clean monoclinic HfO2(001) slab, Cl atom (bonded to Ta, and to Hf of the surface; Cl-Ta 2.41 Å, Cl-surface Hf 2.79 Å) of intact adsorbed TaCl5, adsorbed at an areal density of 0.95/nm² by r²SCAN on r²SCAN+rVV10 geometries (remark: the surface is metastable, as it has a lower form; at best metastable, as a reacted form is lower) -> Bader charge of Cl (ground state) -0.59 e, Bader charge of Cl (with the core hole, counting its charge) 0.04 e, adsorbate's gain of Bader electrons with the core hole (which overstates the charge transfer) 0.20
the second intermediate in the aqueous cleavage of the Si-O bond of Si(OH)F2-OH by HF with H3PO4, 3 further explicit waters, etchant at 1 mol/L, its parts already together, associative path; at this point: adduct by ωB97M-V/SMD//B3LYP-D4 -> Si-O Wiberg bond order (bond to the leaving group) 0.45, intrinsic atomic orbital charge on the central Si 2.04 e, intrinsic atomic orbital charge on the leaving O -0.72 e
AlH(CH3) adsorbed on Al-terminated Al3Ti(110) precovered with 10.0 Cl per nm², 1.4 nm² cell by optB88-vdW//rev-vdW-DF2 (remark: the same calculation in rev-vdW-DF2 missed its lab check on clean surfaces; the surface itself rearranges; the layer rearranges into a lower form than its reference; an adsorbed state may be short-lived; may include a further rebuilding of the surface) -> formation energy (against Al(s) and CH4(g)) -0.06 eV
Al2O3 on Al0.25Ga0.75N(0001), O atom (bonded to 3 Al at 1.71 to 1.83 Å; 4.4 Å from the defect's centre; 5.0 Å into the amorphous Al2O3 from the interface at the Ga face (0001) of Al0.25Ga0.75N) at an O vacancy (charge +2; 3.6 Å into the amorphous Al2O3 from the interface at the Ga face (0001) of Al0.25Ga0.75N) in a stack by HSE06 ΔSCF (remark: atoms' shifts narrowly missed their lab check; one small model of the interface; the glass has partly ordered; includes a wider rearrangement of the stack) -> core-level O 1s binding-energy shift (relative to the same atom without the defect) 0.63 eV
gas-phase dissociative electron attachment e⁻ + As(NH2)(NHtBu)2 → As(NH2)(NHtBu)⁻ + NHtBu by PBE0-D3(BJ)//ωB97X-D3(BJ) (remark: not checked against measurements) -> thermochemical threshold energy at 0 K 1.99 eV
clean Si(111)-2×2 with adatoms, reaction H2S(g) → SH* + H* (dissociative adsorption; SH goes to the Si adatom and H to the Si rest atom) at an adatom and the nearest rest atom (bare Si and bare Si), 1.54 nm² cell by r²SCAN+rVV10 (remark: this method missed its lab check on barriers) -> activation barrier (from the adsorbed state) 0.01 eV, transition-state energy (relative to the separated reactants) -0.37 eV, reverse barrier 1.96 eV
amorphous In-Ga oxide (In:Ga = 1:2), O atom (bonded to 3 Ga; to 1 In and 3 Ga without the defect; 2.59 Å from the defect) at an O vacancy holding one H (charge -1; as H on metal; the missing O was bonded to 2 In and 1 Ga; nearest metals In at 1.6 Å, Ga at 1.8 Å, In at 2.5 Å, Ga at 3.1 Å and Ga at 3.3 Å) by DFT (r2SCAN) (remark: not checked against measurements; a learned potential made the glass; metals trap two of the electrons, and in HSE06 such forms are almost never as stable as charge +1; without the cell's charged background, about 0.2 eV higher per unit of positive charge; with the core hole its sign may differ) -> initial-state O 1s binding-energy shift (relative to its element's mean in the defect-free film) 0.45 eV, initial-state O 1s binding-energy shift (relative to the same atom without the defect) -0.26 eV
zirconium carbide [Fm-3m, no. 225], vacancy-assisted Au migration, substitutional on the Zr site, paired with a Zr vacancy, chemical potentials limited by the elemental phases or spontaneous vacancy formation, competing compounds neglected by DFT (r2SCAN) (remark: this method missed its lab check; an upper bound; a lower path may be missing; diffusion in real samples may be far faster) -> activation energy of diffusion with equilibrium vacancies (Zr-rich) 9.50 eV, activation energy of diffusion with equilibrium vacancies (C-rich) 8.35 eV
amorphous In-Ga-Zn-O (In:Ga:Zn = 2:3:1), In atom (bonded to 6 O; 3.97 Å from the defect) at an O vacancy with one H 3.4 Å away (charge -1; as H on metal; the missing O was bonded to 2 In, 1 Ga and 1 Zn; the metals nearest to the vacant site are In at 1.5 Å, In at 1.8 Å, In at 2.6 Å, In at 2.8 Å and Ga at 3.4 Å) by DFT (r2SCAN) (remark: not checked against measurements; a learned potential made the glass; metals trap two of the electrons, and in HSE06 such forms are almost never as stable as charge +1; without the cell's charged background, about 0.2 eV higher per unit of positive charge; with the core hole its sign may differ) -> initial-state In 1s binding-energy shift (relative to its element's mean in the defect-free film) -0.15 eV, initial-state In 1s binding-energy shift (relative to the same atom without the defect) 0.02 eV
decomposition of surface-bound N2O to surface-bound N2 and O on Ru(0001) with 9.8 coadsorbed CO per nm², surface cell area 1.02 nm² by harmonic transition-state theory on r²SCAN+rVV10//rev-vdW-DF2 (remark: the same calculation in rev-vdW-DF2 missed its lab check on clean surfaces' barriers) -> log10 of the forward rate constant in s⁻¹ (200 °C) 7.3, log10 of the forward rate constant in s⁻¹ (300 °C) 8.1, log10 of the forward rate constant in s⁻¹ (400 °C) 8.7, log10 of the backward rate constant in s⁻¹ (300 °C, per site at unit coverages) -16.9, log10 of the reaction probability per collision from the gas (300 °C, if the layer doesn't block it) -0.2
amorphous In-Ga oxide (In:Ga = 1:5), O atom (bonded to 3 Ga; 3.53 Å from the defect) at an O vacancy with two H 4.2 and 7.2 Å away (charge +2; as one H on metal and a hydroxyl; the missing O was bonded to 3 Ga; the metals nearest to the vacant site are Ga at 1.9 Å, Ga at 2.2 Å, Ga at 2.3 Å, Ga at 3.0 Å and Ga at 3.0 Å) by DFT (r2SCAN) (remark: such values missed their lab check; a learned potential made the glass) -> quadrupole coupling C_Q of ¹⁷O 5.52 MHz, field-gradient asymmetry η 0.03
Cl_O defect in a-In-Ga-Zn-O with a cation ratio of In:Ga:Zn = 3:1:1, on O site, pre-defect bond distances 1.87 Å to Ga and 2.18/2.25/2.30 Å to In by HISS (remark: a learned potential made the glass; not checked against measurements; one site in one model) -> Fermi level, counted upwards from the conduction band minimum, at which the ion takes two electrons and parts into a neutral O vacancy and a distant ion (charge +1) 0.06 eV
GaN(0001), with OH on three in four of the top Ga atoms and H2O on the rest, surface Ga atom (bonded to 3 N, and to 2 F of the adsorbate; 1.8 Å below the adsorbate-free surface's top heavy atom) beside reacted MoF6 (turned into F6MoO (with O from the slab, on Ga)), coverage 0.95 per nm² by PBEsol ΔSCF on r²SCAN+rVV10 geometries (remark: its lab check passed, but had no case like this; the slab has an unscreened polarization field; the surface is metastable, as it has a lower form; the slab's own field lowers the top's lines by roughly 0.2 eV against the substrate's; other products may be lower) -> core-level Ga 2p3/2 binding-energy shift (relative to the substrate's own line) 0.40 eV
low-density amorphous structure of InGaZnO4 at 4.75 grams per cubic centimetre, O atom (neighbours Ga at 1.81 Å (which has 4 O), In at 2.12 Å (6 O), In at 2.15 Å (6 O); 1.58 Å from the defect) at an O vacancy (charge +2; the missing O was bonded to 3 In and 1 Ga; nearest metals In at 2.0 Å, Ga at 2.2 Å, In at 2.4 Å, In at 2.8 Å and Zn at 3.5 Å) by r²SCAN with a full core hole (remark: such values missed their lab check; a learned potential made the glass) -> shift of the onset of the O K-edge absorption (relative to the same atom without the defect) -0.41 eV, shift of the centroid of the O K-edge absorption (relative to the same atom without the defect) 0.06 eV
additional N atom in a-Ta4N, in one cell, at the highest saddle of the easiest endless path, with nearby atoms Ta 2.02, Ta 2.12, Ta 2.15, Ta 2.33, Ta 2.33 Å away by DFT (r2SCAN) (remark: a learned potential made the glass; no mode is imaginary here, as the unstable one also moves the host) -> vibrational frequency of N in the fixed host (lowest of three modes) 156 cm⁻¹, vibrational frequency of N in the fixed host (middle of three modes) 398 cm⁻¹, vibrational frequency of N in the fixed host (highest of three modes) 632 cm⁻¹
one Si atom on suspended graphene with a hexagonal hexavacancy whose 6 edge carbons are substituted with O by RPBE-D3(0) on r²SCAN+rVV10 geometries (remark: r2SCAN+rVV10 missed the one such barrier measured; bonds of the sheet break open; partly strain, at r2SCAN+rVV10's lattice constant) -> energy relative to the free atom (at the transition state for passing through) 0.61 eV, energy relative to an adatom on the pristine sheet (at the transition state for passing through) 1.04 eV
reaction of Zr(NH2)F3 with NH3 to form Zr(NH2)2F2 and HF in the gas phase by r²SCAN-D4//ωB97X-D3(BJ) (remark: the same calculation in ωB97M-V missed its lab check on transition metals' reaction enthalpies) -> reaction enthalpy at 298 K 117.5 kJ/mol
metathesis reaction InCl3 + GeH4 → InHCl2 + GeH3Cl in the gas phase by r²SCAN-D4//ωB97X-D3(BJ) (remark: not checked against measurements) -> reaction enthalpy at 298 K 23.2 kJ/mol
Zr adatom on bare TaC(100) by rev-vdW-DF2 (remark: the same calculation in r2SCAN+rVV10 missed its lab check on metal adatoms) -> adsorption energy from the free atom (negative if bound) -4.863 eV
Ir adatom at a close-packed W(110) step by transition-state theory on PBEsol with r²SCAN+rVV10's prefactor (remark: the same calculation in r2SCAN+rVV10 missed its lab check on barriers) -> rate per path of hopping on the terrace (25 °C) 1.8e-05 s⁻¹, rate per path of hopping on the terrace (100 °C) 0.041 s⁻¹
F adatom on bare GaAs(110) by r²SCAN+rVV10 (remark: this method missed its lab check on barriers) -> hopping diffusion barrier in the easiest direction 0.887 eV
hexagonal ZnO (P63mc) with Mo substituting for 6.25% of the Zn atoms (2.6×10²¹ cm⁻³), neutral dopants repeated periodically, r2SCAN lattice constants of the undoped host, site symmetry m (Cs), SOC neglected by TASK on r²SCAN geometries (remark: not checked against measurements; another form is close in energy, and other methods may prefer it; one dopant per cell can't show mixed charge states; dopant states pin the Fermi level, so the carrier count is an estimate) -> number of free electrons per dopant 0.76
amorphous In-Ga-Zn oxide (In:Ga:Zn = 5:1:6), O atom (bonded to 2 In and 2 Zn; 2.85 Å from the defect) (the higher in coupling of 2 such) at an O vacancy with one H 2.4 Å away (charge -1; as H on metal; the missing O was bonded to 1 In and 2 Zn; the metals nearest to the vacant site are Zn at 1.5 Å, Zn at 1.6 Å, In at 2.4 Å, Zn at 2.8 Å and Zn at 2.9 Å) by DFT (r2SCAN) (remark: such values missed their lab check; a learned potential made the glass; it may ionize in a larger cell; metals trap two of the electrons, and in HSE06 such forms are almost never as stable as charge +1; the sign means little, as η is near 1) -> quadrupole coupling C_Q of ¹⁷O 3.62 MHz, field-gradient asymmetry η 0.96
a-GaZnO (Ga:Zn = 1:1), O atom (neighbours Ga at 1.82 Å (which has 4 O), Zn at 1.93 Å (4 O), Zn at 1.97 Å (3 O); 3.02 Å from the defect) at interstitial H (charge -1; as H on metal; nearest metals Zn at 1.6 Å, Zn at 1.8 Å, Ga at 2.8 Å, Zn at 2.9 Å and Zn at 2.9 Å) by HSE06 ΔSCF on r²SCAN geometries (remark: not checked against measurements; a learned potential made the glass; usually not the lowest form at this charge; without the cell's charged background, about 0.2 eV higher per unit of positive charge) -> core-level O 1s binding-energy shift (relative to its element's mean in the defect-free film) -0.64 eV
adsorbate-free Mo(110), band of the symmetric Mo-C stretch of CH3 bonded to three Mo (mixed with the rock of CH3 bonded to three Mo; one mode per cell) at the reacting site before the step Me* → CH2* + H* (earlier: Me is adsorbed alone), cell area 1.1 nm² by DFT-PBEsol -> mean length of the stretching bonds 2.304 Å
zircon (ZrSiO4), C_{i} migration, path: the lowest for long-range travel along one line, charge -2 by DFT (r2SCAN) (remark: not checked against measurements) -> migration barrier 1.59 eV
hydroxylated α-cristobalite SiO2(101) (single silanols, 4.9 OH/nm²), reaction Sn-O-H* + LaCp3 → Sn-O-La(C5H5)2* + CpH (next cycle's ligand exchange; following O-H* + SnCl4 → O-SnCl3* + HCl and then O-SnCl3* + H2O → O-SnCl2(OH)* + HCl and then O-SnCl2(OH)* + H2O → O-SnCl(OH)2* + HCl and then O-SnCl(OH)2* + H2O → O-Sn(OH)3* + HCl; the grafted Sn is bonded to one O and one OH of the surface), 1.63 nm² supercell by r²SCAN+rVV10 (remark: the starting surface has a lower form) -> length of the new La-O bond in the product 2.16 Å
HfZrO4 [Pc], Cr on Hf's site, polar orthorhombic phase, Hf and Zr in alternate (001) planes, charge -2, spin 2, about C1 symmetry, nucleus: O with 2 Zr at 1.95 to 2.05 Å and 1 Cr at 2.28 Å, 2.28 Å from the atom with the most spin by hybrid DFT (HSE06) -> isotropic ¹⁷O hyperfine coupling a -10.5 MHz, axial ¹⁷O hyperfine coupling b (A∥ = a + 2b) -1.19 MHz, quadrupole coupling eQVzz/h of ¹⁷O 1.02 MHz, field-gradient asymmetry η 0.81, net spin on the atom (in its Voronoi cell) 0.050 electrons, net s spin on the atom (in its PAW sphere) 0.004 electrons
amorphous In-Ga-Zn-O (In:Ga:Zn = 1:3:2), O atom (neighbours Ga at 1.85 Å (which has 4 O), Ga at 1.90 Å (3 O), In at 2.16 Å (5 O), Zn at 2.40 Å (5 O); 3.81 Å from the defect) at an O vacancy holding one H (charge 0; as H on metal; the missing O was bonded to 2 Ga and 1 Zn; nearest metals Ga at 2.0 Å, Zn at 2.0 Å, Ga at 2.1 Å, Ga at 3.4 Å and Zn at 3.9 Å) by LAK on r²SCAN geometries (remark: a learned potential made the glass; this form is never the stable one in HSE06) -> net s spin on the atom (in its PAW sphere) 0.007 electrons, net p spin on the atom (in its PAW sphere) 0.052 electrons
AlH2(N(CH3)2) adsorbed on Al-terminated D023-ZrAl3(110) by rev-vdW-DF2 -> shortest bond from adsorbate Al to surface Al 2.71 Å, shortest bond from adsorbate Al to surface Zr 2.91 Å, shortest bond from adsorbate N to surface Al 2.01 Å, shortest bond from adsorbate H to surface Al 1.74 Å, Al-N bond length within the adsorbate 1.99 Å, C-N bond length within the adsorbate 1.48 Å
Co diffusion along the coincidence interface of Cu(111) with Ta-terminated trigonal Ta2N(0001), 13:9 lattice match, 13.9° rotation, strains of -1.2% and -1.2% in Ta2N by DFT (r2SCAN) (remark: this method missed its lab check; an idealized interface) -> energy of the substitutional Co above the most stable state of Co there 0.00 eV, energy of the pair of substitutional Co and a vacancy on Cu sites above the most stable state of Co there 0.21 eV
bare Rh(111) substrate, ordered monolayer of the alkyne C12H5F17 (R-C≡CH → RCC* + ½ H2, R = 1H,1H,2H,2H-perfluorodecyl), 2-molecule cell, 3.22 molecules/nm² by rev-vdW-DF2 (remark: this kind of calculation missed its lab check) -> monolayer thickness (from the uncoated surface's top atom to the molecules', not counting H) 13.7 Å